Calculated properties

| Compound | Symmetry | Functional | Result |
|---|---|---|---|
| Ga<sub>2</sub>Cu<sub>2</sub>PtPdTi<sub>2</sub> | P-4m2 | r2SCAN | Ti 3d PDOS per atom integrated over occupied states 2.9; titanium 3d band centre (filled states only, Fermi level at zero) -2.24 eV; Pd 4d PDOS per atom integrated over occupied states 9.2; palladium 4d band centre (filled states only, Fermi level at zero) -4.05 eV; Pt 5d PDOS per atom integrated over occupied states 8.9; platinum 5d band centre (filled states only, Fermi level at zero) -4.25 eV |
| RuY<sub>2</sub>La | Pnma | r2SCAN | zz component of the La electric-field-gradient tensor in its principal axis system 18.3 ×10²¹ V/m²; La-site field-gradient asymmetry parameter 0.39; unsigned quadrupole coupling constant (QCC) of La 90.9 MHz; highest La NQR frequency 19.2 MHz; zz component of the Y electric-field-gradient tensor in its principal axis system -6.18 ×10²¹ V/m²; Y-site field-gradient asymmetry parameter 0.65 |
| C<sub>12</sub>H<sub>19</sub>NO<sub>3</sub> | P1 | r2SCAN+rVV10 | average partial charge on carbon by Bader partitioning 0.21 e; average partial charge on hydrogen by Bader partitioning 0.13 e; average partial charge on oxygen by Bader partitioning -1.25 e; average partial charge on nitrogen by Bader partitioning -1.15 e |
| YbCa<sub>2</sub>SbBr<sub>3</sub> | P4/mmm | r2SCAN+rVV10 shifted to the HSE06 gap | long-wavelength index of refraction 2.23; electronic part of the relative permittivity (ε<sub>el</sub>) 4.99; index of refraction n for 589 nm light 2.45; long-wavelength refractive-index anisotropy 0.149; birefringence (λ = 589 nm) 0.276; direct absorption onset at α = 1 μm⁻¹ 1.85 eV |
| C<sub>16</sub>H<sub>19</sub>BrO<sub>3</sub>S | P-1 | r2SCAN+rVV10 shifted to the HSE06 gap | direct absorption onset at α = 1 μm⁻¹ 4.43 eV; computed absorption threshold measured from the band-gap energy 0.23 eV; direct absorption onset at α = 10 μm⁻¹ 4.54 eV; coefficient of direct absorption for 589 nm light 0.00 per μm; ideal solar cell efficiency for a 0.5 μm thick absorber with direct absorption only 0.0 % |
| ordered Cs₀.₅Na₀.₅VCl₄ | R3̄ | HSE06 | computed bandgap 3.5 eV |
| UHg<sub>2</sub>Cs<sub>2</sub>Cl<sub>6</sub> | C2/m | r2SCAN+rVV10 | J<sub>s</sub> 0.062 T |
| In<sub>6</sub>Ir<sub>4</sub>Ba | I-42m | r2SCAN | reflectivity at 450 nm 39 %; reflectivity at 550 nm 43 %; reflectivity at 633 nm 41 %; reflectivity at 650 nm 42 % |
| Y<sub>6</sub>NS<sub>5</sub> | C2/m | r2SCAN | average partial charge on yttrium by Bader partitioning 1.74 e; average partial charge on nitrogen by Bader partitioning -2.13 e; average partial charge on sulfur by Bader partitioning -1.66 e |
| Pd12CuZn3 | P4/mmm | r2SCAN | N(E<sub>F</sub>) 1.00 per eV per atom |
| PdGeTeS2 | C2/m | r2SCAN+rVV10 shifted to the HSE06 gap | computed absorption threshold measured from the band-gap energy 0.29 eV; direct absorption onset at α = 10 μm⁻¹ 2.31 eV; coefficient of direct absorption for 589 nm light 2.6 per μm; ideal solar cell efficiency for a 0.5 μm thick absorber with direct absorption only 20.7 % |
| SrCrCuAs2 | I-4m2 | r2SCAN | zz component of the Sr electric-field-gradient tensor in its principal axis system -0.40 ×10²¹ V/m²; Sr-site field-gradient asymmetry parameter 0.00; unsigned quadrupole coupling constant (QCC) of Sr 2.95 MHz; highest Sr NQR frequency 0.492 MHz; zz component of the Cr electric-field-gradient tensor in its principal axis system 1.97 ×10²¹ V/m²; Cr-site field-gradient asymmetry parameter 0.00 |
| Mn<sub>4</sub>MoNb<sub>5</sub> | P4/mmm | r2SCAN | average partial charge on niobium by Bader partitioning 0.70 e; average partial charge on molybdenum by Bader partitioning -0.62 e; average partial charge on manganese by Bader partitioning -0.72 e |
| Tl<sub>5</sub>Te<sub>2</sub>Br | I4/mcm | r2SCAN+rVV10 | band gap pressure coefficient -161 meV/GPa; computed hydrostatic deformation potential of the gap (dE_g/dlnV) 4.08 eV; computed hydrostatic deformation potential of the lowest direct gap (dE/d ln V) 4.08 eV; inverse volume compressibility 25.3 GPa |
| CaPd6Sn4 | P-6m2 | r2SCAN | orbital-resolved DOS at E<sub>F</sub> for Ca 3d (eV⁻¹ per Ca atom) 0.32; orbital-resolved DOS at E<sub>F</sub> for Pd 4d (eV⁻¹ per Pd atom) 0.18; orbital-resolved DOS at E<sub>F</sub> for Sn 5s (eV⁻¹ per Sn atom) 0.037; orbital-resolved DOS at E<sub>F</sub> for Sn 5p (eV⁻¹ per Sn atom) 0.35 |
| TlPd<sub>4</sub>Sb<sub>2</sub>As | Imm2 | r2SCAN | Pd 4d PDOS per atom integrated over occupied states 9.3; palladium 4d band centre (filled states only, Fermi level at zero) -3.48 eV; Tl 6s PDOS per atom integrated over occupied states 1.6; thallium 6s band centre (filled states only, Fermi level at zero) -6.14 eV; Tl 6p PDOS per atom integrated over occupied states 1.7; Sb 5s PDOS per atom integrated over occupied states 1.6 |